{"compound": "an O vacancy holding one H in amorphous InGaZnO4", "method": "HSE06 (relaxed in HSE06)", "remark": "a learned potential made the glass; not checked against measurements; in r2SCAN it would probably ionise first at some sites", "σ over sites of the lowest single-hop barrier for metal-bonded H to hydroxyl, charge +1 [eV]": 0.27, "standard deviation of the minimum single-jump activation energy across sites (H hopping among metals, charge +1) [eV]": 0.64}